Simulation summary

| Compound | Symmetry | Functional | Remark | Highest zone-center phonon [cm-1] |
|---|---|---|---|---|
| monoclinic Ni3CuSn3 | Cm | MACE-MPA-0 (machine-learned potential) | without LO-TO splitting | 246 |
| MnGa12 | Im-3 | MACE-MPA-0 (machine-learned potential) | without LO-TO splitting | 158 |
| monoclinic NiAgSe3 | C2/m | MACE-MPA-0 (machine-learned potential) | without LO-TO splitting | 204 |
| monoclinic Sn2PtS6 | C2/m | rVV10 | without LO-TO splitting | 316 |
| tetragonal Hf5MnFe4 | P4/mmm | PBEsol | without LO-TO splitting | 253 |
| trigonal Li2HfBr6 | P-31m | SevenNet-0+D3(BJ) (machine-learned potential) | without LO-TO splitting | 234 |
| tetragonal V4Fe5Al | P4/mmm | PET-OMat-S (machine-learned potential) | without LO-TO splitting | 376 |
| rhombohedral Mg8LaSb6 | R-3 | PET-OMat-S (machine-learned potential) | without LO-TO splitting | 248 |